Calculated properties

| Formula | Space group | Case | Method | Result | experiment |
|---|---|---|---|---|---|
| BaThBi4 | Cmcm | (151) surface | r2SCAN+rVV10 | specific surface energy 0.61 J/m^2 | - |
| TlInO2Cl2 | P2/c, No. 13 | - | r2SCAN+rVV10 | enthalpy of formation -1.30 eV/atom | - |
| MgNiGa2 | Cmcm, No. 63 | (112) slab, no spin | r2SCAN meta-GGA | specific surface energy 1.15 J/m^2 | - |
| Al3InP4 (0.65 µm, 1e15 cm⁻³ doping) | - | - | diode avalanche simulation with ionisation coefficients from HSE06-matched PBE bands and PBE phonons | reverse bias at breakdown 46.3 V | - |
| Cu4TeI2 | R3m, No. 160 | no spin | HSE06+D3 | calculated VBM–CBM gap 1.38 eV | - |
| Ta6N2H | P-31m, No. 162 | - | r2SCAN meta-GGA | calculated VBM–CBM gap 0.00 eV | - |
| Mg2B2O5 (dimagnesium diborate) | P-1, No. 2 | - | r2SCAN meta-GGA | density 2.92 g/cc; decomposition energy (negative if stable) -21 meV/atom; E_coh 6.18 eV/atom | density 2.92 g/cm³ (triclinic) |
| MgHF | Pmn2_1, No. 31 | (001) slab | r2SCAN+rVV10 | specific surface energy 0.82 J/m^2 | - |